| crystal | space group | theory | result |
|---|---|---|---|
| C$_{11}$H$_{18}$Cl$_{3}$N$_{3}$O$_{3}$ | Pc | r2SCAN with spin–orbit coupling | spin splitting ΔE$_{VB}$ 0.00 meV; energy separation of the spin-split conduction bands 0.00 meV |
| K$_{2}$IrBr$_{4}$F$_{2}$ | C2/m | r2SCAN+rVV10 | average spin moment per Ir atom including induced moments 1 μ_B |
| CsNaPdAs$_{2}$ | Cmcm | r2SCAN+rVV10 | mean Bader charge on cesium atoms 0.70 e; mean Bader charge on sodium atoms 0.84 e; mean Bader charge on palladium atoms -0.32 e; mean Bader charge on arsenic atoms -0.61 e |
| KLiBaF$_{4}$ | Cmcm | r2SCAN shifted to the HSE06 gap | long-wavelength index of refraction 1.49; electronic dielectric constant 2.21; n(589 nm) 1.50; static electronic birefringence 0.010; birefringence at 589 nm 0.010; Abbe value 96 |
| NbW$_{3}$Fe$_{8}$ | P3m1 | r2SCAN | electric field gradient V$_{zz}$ at Nb 0.09 ×10²¹ V/m²; EFG asymmetry parameter η at the Nb site 0.00; magnitude of e²qQ/h at the Nb site 0.709 MHz; maximum niobium nuclear quadrupole resonance (NQR) frequency 0.118 MHz |
| YU$_{2}$O$_{6}$ | Imm2 | r2SCAN+U shifted to the HSE06 gap | refractive index n$_{a}$ at 589 nm 1.95; n$_{b}$(589 nm) 1.94; refractive index n in the crystallographic c direction at λ = 589 nm 2.25 |
| La$_{3}$Ag$_{11}$ | Immm | r2SCAN | elastic modulus c$_{11}$ 112 GPa; elastic modulus c$_{12}$ 67.9 GPa; elastic modulus c$_{13}$ 59.9 GPa; elastic modulus c$_{22}$ 101 GPa; elastic modulus c$_{23}$ 66.6 GPa; elastic modulus c$_{33}$ 94.8 GPa |
| CdGeAsP | Cc | HSE06 | calculated smallest valence-to-conduction band separation at the same k-point 1.03 eV; calculated fundamental gap including spin–orbit effects 1.01 eV |